Calculated properties

Q: What does PBE+D3(BJ) give for ZrTiS₄ in P3̄m1, No. 164?
A: The computed gap between the highest occupied and lowest unoccupied levels is 0.044 eV.

Q: What does DFT (PBE) give for a Ga_Ge center in FeSi-type cobalt monogermanide (site fraction 1/16)?
A: The computed gap between the highest occupied and lowest unoccupied levels is 0.000 eV.

Q: What does rev-vdW-DF2 give for carbon in Fmmm, No. 69?
A: The computed gap between the highest occupied and lowest unoccupied levels is 0.000 eV.

Q: What does rSCAN give for wurtzite indium(III) nitride?
A: The computed gap between the highest occupied and lowest unoccupied levels is 0.088 eV.